Simulation summary

Q: What does HSE06 ΔSCF on r²SCAN geometries give for an O atom (neighbours Zn at 2.03 Å (which has 5 O), In at 2.05 Å (6 O), In at 2.14 Å (4 O); 3.57 Å from the defect) at an O vacancy holding one H (charge -1; as H on metal; the missing O was bonded to 1 In, 1 Ga and 1 Zn; nearest metals Zn at 1.6 Å, In at 2.0 Å, Ga at 2.5 Å, Zn at 3.1 Å and Zn at 3.5 Å) in a-InGaZnO4 model prepared by cooling at 270 K/ps (remark: not checked against measurements; a learned potential made the glass; it may ionize in a larger cell; metals trap two of the electrons, and in HSE06 such forms are almost never as stable as charge +1; includes a lasting rearrangement of the glass; without the cell's charged background, about 0.2 eV higher per unit of positive charge)?
A: The EB(O 1s) − ⟨EB(O 1s, defect-free film)⟩ is -1.59 eV.